DFT results

DFT-r2SCAN run on TaNb4C5 (Immm) finished: E_f = -0.65 eV atom⁻¹